compound	case	functional	remark	E(separated products) − E(separated reactants) [eV]
a Ga dangling bond (backed by two Sb and one O) near the interface of Al2O3 on Ga-terminated GaSb(001)	0.2 Å into the GaSb from interface 1, the upper cation-terminated (001) face of GaSb against Al2O3, total charge 0, reaction: Ga• + H2 → Ga-H + H	r²SCAN	one path at one site in one model; not checked against measurements	1.73
a Si dangling bond (backed by two Ge and one O) near the interface of HfO2/SiO2 on Si0.75Ge0.25(001) strained to Si	0.4 Å into the Si0.75Ge0.25 from interface 4, the lower (001) face of Si0.75Ge0.25 against SiO2, total charge 0, reaction: Si-H + HCl → Si-Cl + H2	HISS	one path at one site in one model; not checked against measurements	-0.72